Simulation summary

| Crystal | Symmetry | Theory | Result |
|---|---|---|---|
| Rh2Y2Si | C2/c, no. 15 | r2SCAN | elastic stiffness constant C11 168 GPa; elastic stiffness constant C12 94.0 GPa; elastic stiffness constant C13 88.0 GPa; elastic stiffness constant C22 152 GPa; elastic stiffness constant C23 99.2 GPa; elastic stiffness constant C33 146 GPa |
| KCuO2 | Cmcm | r2SCAN | elastic stiffness constant C11 29.1 GPa; elastic stiffness constant C12 29.2 GPa; elastic stiffness constant C13 17.4 GPa; elastic stiffness constant C22 88.1 GPa; elastic stiffness constant C23 30.1 GPa; elastic stiffness constant C33 211 GPa |
| Cu4Pd | I4/m, no. 87 | r2SCAN | elastic stiffness constant C11 222 GPa; elastic stiffness constant C12 129 GPa; elastic stiffness constant C13 152 GPa; elastic stiffness constant C33 201 GPa; elastic stiffness constant C44 80.1 GPa; elastic stiffness constant C66 57.6 GPa |
| double perovskite MnCoNd2O6 | - | r2SCAN+U | elastic stiffness constant C11 286 GPa; elastic stiffness constant C12 140 GPa; elastic stiffness constant C13 135 GPa; elastic stiffness constant C22 219 GPa; elastic stiffness constant C23 120 GPa; elastic stiffness constant C33 294 GPa |
| C15H12F2O2 | P-1, no. 2 | r2SCAN+rVV10 | elastic stiffness constant C44 2.9 GPa; elastic stiffness constant C55 5.0 GPa; elastic stiffness constant C66 2.4 GPa; elastic stiffness constant C14 -0.3 GPa; elastic stiffness constant C15 -0.9 GPa; elastic stiffness constant C16 -0.9 GPa |
| NbIrBa2O6 | Fm-3m, no. 225 | r2SCAN | elastic stiffness constant C11 347 GPa; elastic stiffness constant C12 105 GPa; elastic stiffness constant C44 77.6 GPa |
| ZnLa4Si3 | Pmm2, no. 25 | r2SCAN | elastic stiffness constant C44 34.1 GPa; elastic stiffness constant C55 30.1 GPa; elastic stiffness constant C66 60.3 GPa |
| Re2P | Pnma, no. 62 | r2SCAN | elastic stiffness constant C44 222 GPa; elastic stiffness constant C55 197 GPa; elastic stiffness constant C66 189 GPa |
| Sb5Se | Imm2 | r2SCAN+rVV10 | elastic stiffness constant C11 82.0 GPa; elastic stiffness constant C12 61.9 GPa; elastic stiffness constant C13 -0.5 GPa; elastic stiffness constant C22 64.6 GPa; elastic stiffness constant C23 -0.2 GPa; elastic stiffness constant C33 121 GPa |
| Al3SrGe3 | R-3, no. 148 | r2SCAN | elastic stiffness constant C11 100 GPa; elastic stiffness constant C12 37.0 GPa; elastic stiffness constant C13 25.9 GPa; elastic stiffness constant C33 67.5 GPa; elastic stiffness constant C44 27.5 GPa; elastic stiffness constant C14 1.0 GPa |
| Ba2NbMoN5 | Cmc21 | r2SCAN | elastic stiffness constant C44 44.1 GPa; elastic stiffness constant C55 35.3 GPa; elastic stiffness constant C66 45.9 GPa |
| Al4Mo2Zr | I4/mmm, no. 139 | r2SCAN | elastic stiffness constant C11 284 GPa; elastic stiffness constant C12 114 GPa; elastic stiffness constant C13 69.4 GPa; elastic stiffness constant C33 345 GPa; elastic stiffness constant C44 61.5 GPa; elastic stiffness constant C66 132 GPa |
| Sr2NiB2O6 | C2/m, no. 12 | r2SCAN+U | elastic stiffness constant C46 9.3 GPa |
| Cr2Cu3O8 | P-1, no. 2 | r2SCAN+U | elastic stiffness constant C24 7.0 GPa; elastic stiffness constant C25 0.8 GPa; elastic stiffness constant C26 -0.9 GPa; elastic stiffness constant C34 19.0 GPa; elastic stiffness constant C35 18.0 GPa; elastic stiffness constant C36 -0.3 GPa |
| GeNb3S6 | P6_322, no. 182 | r2SCAN | elastic stiffness constant C11 181 GPa; elastic stiffness constant C12 47.0 GPa; elastic stiffness constant C13 22.4 GPa; elastic stiffness constant C33 99.3 GPa; elastic stiffness constant C44 36.1 GPa |
| AuAgBaGeS4 | C2, no. 5 | r2SCAN+rVV10 | elastic stiffness constant C44 13.6 GPa; elastic stiffness constant C55 17.1 GPa; elastic stiffness constant C66 14.0 GPa; elastic stiffness constant C15 -17.9 GPa; elastic stiffness constant C25 -0.9 GPa; elastic stiffness constant C35 -12.4 GPa |